Computed values

ordered Al₀.₂₅In₀.₂₅Ga₀.₅As (space group Pm)
functional: r2SCAN
formation energy per atom: -0.5 eV atom⁻¹